DFT results

crystal	symmetry	functional	energy of mixing ΔE_mix (reference states: BaO2 and SrO2, both in space group I4/mmm) [meV per atom]
BaSrO4	Cmmm	SevenNet-l3i5+D3(BJ) (machine-learned potential)	28.42